First-principles data

HgMn3STe3 (space group C2, monoclinic) by r²SCAN → formation energy -0.56 eV/atom
Cl4CsCu2Tl (space group I222, orthorhombic) by LDA → formation energy -1.05 eV/atom
GeSb2SnTe5 (space group R3m, rhombohedral) by LDA → formation energy -0.14 eV/atom
GeMoSi3W (space group P4/mmm, tetragonal) by MS2 → formation energy -0.25 eV/atom
KRbGa2Te4 (space group I422) by SCAN+rVV10 → formation energy -0.76 eV/atom
Au2LaSi2 (space group I4/mmm, tetragonal) by WC → formation energy -0.71 eV/atom
Al2GaInP2Sb2 (space group Pm, monoclinic) by PET-OMAD-S (machine-learned potential) → formation energy -0.23 eV/atom
CN4Nb4V (space group P-6m2, hexagonal) by HSE06 → formation energy -1.04 eV/atom
Au3Ba8Cu (space group C2/m, monoclinic) by PET-MAD-S 1.6 (machine-learned potential) → formation energy -0.42 eV/atom
CdK2SiTe4 (space group I-42m, tetragonal) by PBEsol → formation energy -0.59 eV/atom
AgCu2Br4 (space group I-4) by LDA (remark: doubtful: it includes the strain energy of another functional's geometry) → formation energy -0.50 eV/atom
Au4HfMg2Zr (space group P4/mmm, tetragonal) by LDA → formation energy -0.64 eV/atom
Mg3S3TeZn (space group Pm, monoclinic) by SevenNet-0 (machine-learned potential) → formation energy -1.13 eV/atom
Ca2PdPt (space group Fm-3m, cubic) by OFR2 → formation energy -0.74 eV/atom
CNNb3O (space group Imm2, orthorhombic) by MACE-MPA-0 (machine-learned potential) (remark: doubtful: it relaxed to a cell whose proportions differ from the given one's by over 8%) → formation energy -0.96 eV/atom
HgGa4Bi4Te (space group R3m) by PET-OMat-S (machine-learned potential) → formation energy -0.01 eV/atom